Calculated properties

Within SevenNet-0 (machine-learned potential), a neutral vacant Rb site (Vac_Rb) (8-fold site) in Al1 F6 Rb3 (space group I4/m, tetragonal) (30-atom simulation cell, with respect to the elemental phases) is found to have a formation enthalpy of 4.45 eV.
Within r2SCAN, Hf3ZrC2N2 (space group R3m) is found to have a volume per atom of 12.2 A^3/atom.
Pd substituting for V in V (space group Im-3m) (1 in 32) was studied in r2SCAN+D3(BJ)-ATM, where its DOS within ~0.4 eV of EF equals 1.428 states/eV per atom.
C substituting for N in ZnHfN2 (space group I-42d) (1 in 16) was studied in r2SCAN, where its a-axis lattice constant equals 4.697 Å, its length of lattice vector c equals 9.791 Å, its ⟨d⟩ from the doped site to its 4 NNs equals 2.097 Å and its per-atom volume change ΔV/V0 equals 0.451 %.